{"compound": "Fm-3m Al(111) on P63/m Sr3GaN3(0001)", "method": "r2SCAN+rVV10", "remark": "this method failed a lab check: work of separation", "ideal work of separation (W_sep) [J/m2]": 1.46}
{"compound": "Fm-3m Li2O (111) on an I41/amd BaCu2O2 (100) substrate", "method": "r2SCAN+rVV10", "ideal work of separation (W_sep) [J/m2]": 0.844, "shortest interatomic distance across the interface [Å]": 1.87, "interfacial dipole shift [eV]": -0.550}
{"compound": "Pnma LaInO3 (100) on a Fm-3m Ba2MgWO6 (110) substrate", "method": "r2SCAN+rVV10", "ideal work of separation (W_sep) [J/m2]": 1.41, "shortest interatomic distance across the interface [Å]": 2.33, "interfacial dipole shift [eV]": -0.180}
{"compound": "I4/m Nb5Se4 (100) on a Fm-3m Ni (110) substrate", "method": "r2SCAN+rVV10", "ideal work of separation (W_sep) [J/m2]": 1.26, "shortest interatomic distance across the interface [Å]": 2.24, "contact potential [eV]": -0.245}
{"compound": "Fd-3m Bi2Ir2O7 (100) on a Fm-3m Cu (100) substrate, lattice match 2", "method": "r2SCAN+rVV10", "ideal work of separation (W_sep) [J/m2]": 1.40, "shortest interatomic distance across the interface [Å]": 1.94, "contact potential [eV]": -0.0264}
{"compound": "two-layer LuOI", "method": "r2SCAN+rVV10", "work of adhesion (W_ad) [J/m2]": 0.268, "interlayer shear force constant per unit area [GPa/nm]": 14.2, "interlayer distance between facing atomic planes [Å]": 3.29}
{"compound": "Fm-3m SrTe (100) on a Fm-3m MgO (100) substrate", "method": "r2SCAN+rVV10", "ideal work of separation (W_sep) [J/m2]": 0.411, "shortest interatomic distance across the interface [Å]": 2.73, "interfacial dipole shift [eV]": 0.721}
{"compound": "Fm-3m Pt (111) on a Cmcm TaB (010) substrate, lattice match 3", "method": "r2SCAN+rVV10", "ideal work of separation (W_sep) [J/m2]": 6.24, "shortest interatomic distance across the interface [Å]": 2.52, "contact potential [eV]": 1.43}